Computed values

ωB97M-V/SMD//B3LYP-D4 run on aqueous Si-Ge scission with OH⁻ as the etching species (Si(OH)2F-GeH3 cluster for SiGe), 3 extra explicit H2O, [etchant] = 1 M, associative pathway (remark: this method missed its lab check; the change with temperature is unreliable; ωB97M-V's barriers for Ge and SiGe are far above those from measured etch rates) finished: Δ‡G at 80 °C (greatest increase from the reactants or any preceding local minimum) = 52.2 kJ mol⁻¹, log10 of the per-bond transition state theory rate in s⁻¹ at 80 °C in 1 M etchant = 5.2
ωB97M-V/SMD//B3LYP-D4 run on the aqueous oxidation of the Si-H bond of SiH(NH2)2-H (a cluster model of hydrogen-rich nitride or polysilazane) by peracetic acid, 3 further explicit waters, etchant at 1 mol/L, multistep oxidation (remark: this method missed its lab check; the change with temperature is unreliable; probably overstates the barrier, as another protonated group would leave first) finished: Δ‡G at 80 °C (greatest increase from the reactants or any preceding local minimum) = 59.9 kJ mol⁻¹, log10 of the per-bond transition state theory rate in s⁻¹ at 80 °C in 1 M etchant = 4.0
ωB97M-V/SMD//B3LYP-D4 run on GeH2(GeH3)-GeH3 + HO2⁻ reaction (aqueous Ge-Ge oxidation, cluster model of Ge), no additional explicit waters, 1 M etchant, concerted oxidation (remark: this method missed its lab check; the change with temperature is unreliable; with so few waters the barrier may be far off; ωB97M-V's barriers for Ge and SiGe are far above those from measured etch rates) finished: Δ‡G at 80 °C (greatest increase from the reactants or any preceding local minimum) = 95.6 kJ mol⁻¹, log10 of the per-bond transition state theory rate in s⁻¹ at 80 °C in 1 M etchant = -1.3
ωB97M-V/SMD//B3LYP-D4 run on aqueous reaction Si(NHSiH3)(OH)2-NHSiH3 + H2PO4⁻ (Si–N scission, SiN_x cluster model), 3 extra explicit H2O, [etchant] = 1 M, associative pathway (remark: this method missed its lab check; the change with temperature is unreliable; ωB97M-V's Si-N barriers are far below those from measured etch rates) finished: Δ‡G at 80 °C (greatest increase from the reactants or any preceding local minimum) = 67.9 kJ mol⁻¹, log10 of the per-bond transition state theory rate in s⁻¹ at 80 °C in 1 M etchant = 2.8, Δ‡G at 160 °C (greatest increase from the reactants or any preceding local minimum) = 85.4 kJ mol⁻¹, log10 of the per-bond transition state theory rate in s⁻¹ at 160 °C in 1 M etchant = 2.7
ωB97M-V/SMD//B3LYP-D4 run on cleavage of the Al–O bond by H2O2 (O–O bond retained) in water for the Al(OH)2(H2O)-OAl(OH)2(H2O) cluster model of Al2O3, 3 additional explicit H₂O, etchant at 1 mol L⁻¹, path starting with binding of the new group at the metal center (remark: this method missed its lab check; the change with temperature is unreliable; the metal has fewer neighbors than in many solids, so may react far more easily than its film; the metal may hold too few waters; ωB97M-V's barriers on metals are below measured ones; forms with a further bridge, which can be much lower, were left out) finished: Δ‡G at 80 °C (greatest increase from the reactants or any preceding local minimum) = 52.6 kJ mol⁻¹, log10 of the per-bond transition state theory rate in s⁻¹ at 80 °C in 1 M etchant = 5.1
ωB97M-V/SMD//B3LYP-D4 run on acid-promoted Si-C bond cleavage of SiF3-CH2NH2 by H3O⁺ in aqueous solution, a cluster model for as-deposited and plasma-treated low-k dielectrics, 3 extra explicit H2O, [etchant] = 1 M, associative pathway (remark: this method missed its lab check; the change with temperature is unreliable) finished: Gibbs free energy barrier at 80 °C (largest rise from the reactants or any preceding minimum, including off-path minima) = 125.6 kJ mol⁻¹, log10 of the per-bond transition state theory rate in s⁻¹ at 80 °C in 1 M etchant = -5.7, Gibbs free energy barrier at 160 °C (largest rise from the reactants or any preceding minimum, including off-path minima) = 127.3 kJ mol⁻¹, log10 of the per-bond transition state theory rate in s⁻¹ at 160 °C in 1 M etchant = -2.4
ωB97M-V/SMD//B3LYP-D4 run on acid-mediated hydrolysis of the silicon–fluorine bond by aqueous H3O⁺ on a halogen-etched silicon surface modeled as a Si(SiH3)3–F cluster, 1 M etchant, +6 explicit H2O, direct reaction, no adduct formed (remark: this method missed its lab check; the change with temperature is unreliable; probably too high, as the hydronium must stay beside the bond) finished: Δ‡G at 80 °C (greatest increase from the reactants or any preceding local minimum) = 67.5 kJ mol⁻¹, log10 of the per-bond transition state theory rate in s⁻¹ at 80 °C in 1 M etchant = 2.9, Δ‡G at 160 °C (greatest increase from the reactants or any preceding local minimum) = 81.2 kJ mol⁻¹, log10 of the per-bond transition state theory rate in s⁻¹ at 160 °C in 1 M etchant = 3.2
ωB97M-V/SMD//B3LYP-D4 run on the aqueous cleavage of the Ti-N bond of Ti(OH)3-NHTi(OH)3 (a cluster model of the oxidised surface of a nitride of Ti) by water, 3 further explicit waters, in pure water, hydrolysis (remark: this method missed its lab check; the change with temperature is unreliable; the metal has fewer neighbors than in many solids, so may react far more easily than its film; the metal may hold too few waters; ωB97M-V's barriers on metals are below measured ones; forms with a further bridge, which can be much lower, were left out) finished: Δ‡G at 80 °C (greatest increase from the reactants or any preceding local minimum) = 12.2 kJ mol⁻¹, per-bond log10 TST rate (rate in s⁻¹) in water alone at T = 80 °C = 11.1, Δ‡G at 160 °C (greatest increase from the reactants or any preceding local minimum) = 15.1 kJ mol⁻¹, per-bond log10 TST rate (rate in s⁻¹) in water alone at T = 160 °C = 11.1
ωB97M-V/SMD//B3LYP-D4 run on the aqueous cleavage of the Si-Ge bond of SiF3-Ge(GeH3)3 (a cluster model of SiGe) by F⁻, 3 further explicit waters, etchant at 1 mol/L, associative path (remark: this method missed its lab check; the change with temperature is unreliable; rough, as its top isn't a saddle; ωB97M-V's barriers for Ge and SiGe are far above those from measured etch rates) finished: Δ‡G at 80 °C (greatest increase from the reactants or any preceding local minimum) = 41.8 kJ mol⁻¹, log10 of the per-bond transition state theory rate in s⁻¹ at 80 °C in 1 M etchant = 6.7
ωB97M-V/SMD//B3LYP-D4 run on Si–Si bond-breaking reaction of OH⁻ with Si(OH)3-Si(OH)3, a cluster model for silicon, in water, 3 extra explicit H2O, [etchant] = 1 M, associative pathway (remark: this method missed its lab check; the change with temperature is unreliable; B3LYP-D4 and ωB97M-V disagree, so the saddle may be misplaced) finished: Δ‡G at 80 °C (greatest increase from the reactants or any preceding local minimum) = 47.3 kJ mol⁻¹, log10 of the per-bond transition state theory rate in s⁻¹ at 80 °C in 1 M etchant = 5.9
ωB97M-V/SMD//B3LYP-D4 run on the aqueous cleavage of the Si-O bond of Si(CH3)2(OH)-OSiH3 (a cluster model of a low-k organosilicate) by HF with HCl, 3 further explicit waters, etchant at 1 mol/L, its parts already together, associative path (remark: this method missed its lab check; the change with temperature is unreliable) finished: Δ‡G at 80 °C (greatest increase from the reactants or any preceding local minimum) = 68.6 kJ mol⁻¹, log10 of the pseudo-first-order Eyring rate constant per bond in s⁻¹ at 80 °C and 1 mol/L preassociated etchant = 2.7
ωB97M-V/SMD//B3LYP-D4 run on aqueous oxidation of the Si-Si bond of SiF3-SiH2PH2 (a cluster model of phosphorus-doped silicon) by peracetic acid, 3 more waters included explicitly, 1 mol dm⁻³ etchant, oxidation proceeds stepwise (remark: this method missed its lab check; the change with temperature is unreliable) finished: Δ‡G at 80 °C (greatest increase from the reactants or any preceding local minimum) = 63.9 kJ mol⁻¹, log10 of the per-bond transition state theory rate in s⁻¹ at 80 °C in 1 M etchant = 3.4
ωB97M-V/SMD//B3LYP-D4 run on the aqueous cleavage of the Ge-Si bond of Ge(OH)3-SiH3 (a cluster model of SiGe) by water (helped by NH3), 3 further explicit waters, etchant at 1 mol/L, associative path (remark: this method missed its lab check; the change with temperature is unreliable; ωB97M-V's barriers for Ge and SiGe are far above those from measured etch rates) finished: Δ‡G at 80 °C (greatest increase from the reactants or any preceding local minimum) = 131.5 kJ mol⁻¹, log10 of the per-bond transition state theory rate in s⁻¹ at 80 °C in 1 M etchant = -6.6
ωB97M-V/SMD//B3LYP-D4 run on aqueous cleavage of the Zn-O bond of Zn(OH)(H2O)2-OZn(OH)(H2O)2 (a cluster model of an oxide of In, Ga, Zn or Sn, such as IGZO or ITO) by HF with H3O⁺, 3 additional explicit water molecules, 1 M preassociated etchant, incoming ligand binds to the metal first (remark: this method missed its lab check; the change with temperature is unreliable; the metal has fewer neighbors than in many solids, so may react far more easily than its film; the metal may hold too few waters; ωB97M-V's barriers on metals are below measured ones; forms with a further bridge, which can be much lower, were left out) finished: Δ‡G at 80 °C (greatest increase from the reactants or any preceding local minimum) = 33.9 kJ mol⁻¹, log10 of the pseudo-first-order Eyring rate constant per bond in s⁻¹ at 80 °C and 1 mol/L preassociated etchant = 7.8
ωB97M-V/SMD//B3LYP-D4 run on aqueous reaction Si(NH2)3-NH2 + H3PO4 + H3O⁺ (Si–N cleavage, silicon nitride cluster model), associative reaction path, 1 M etchant as a preformed complex, 3 added explicit waters (remark: this method missed its lab check; the change with temperature is unreliable; ωB97M-V's Si-N barriers are far below those from measured etch rates) finished: Δ‡G at 80 °C (greatest increase from the reactants or any preceding local minimum) = 58.1 kJ mol⁻¹, log10 of the pseudo-first-order Eyring rate constant per bond in s⁻¹ at 80 °C and 1 mol/L preassociated etchant = 4.3, Δ‡G at 160 °C (greatest increase from the reactants or any preceding local minimum) = 57.3 kJ mol⁻¹, log10 of the pseudo-first-order Eyring rate constant per bond in s⁻¹ at 160 °C and 1 mol/L preassociated etchant = 6.0
ωB97M-V/SMD//B3LYP-D4 run on Si-N cleavage reaction in the SiN_x wet etch by aqueous HF (model cluster Si(NH2)3-NH2), 2 extra explicit H2O, [etchant] = 1 M, associative pathway (remark: this method missed its lab check; the change with temperature is unreliable; ωB97M-V's Si-N barriers are far below those from measured etch rates) finished: Δ‡G at 80 °C (greatest increase from the reactants or any preceding local minimum) = 13.4 kJ mol⁻¹, log10 of the per-bond transition state theory rate in s⁻¹ at 80 °C in 1 M etchant = 10.9